Simulation summary

With DFT (r2SCAN), we obtain for monoclinic Sn₂In₄Ba₃ (C2/m, No. 12) an imaginary part of the interband dielectric function at 3 eV of 13 and an imaginary part of the interband dielectric function at 5 eV of 5.8.
With DFT (r2SCAN), we obtain for cubic Zr₃ScO (Pm3̄m, No. 221) an imaginary part of the interband dielectric function at 3 eV of 14 and an imaginary part of the interband dielectric function at 5 eV of 6.2.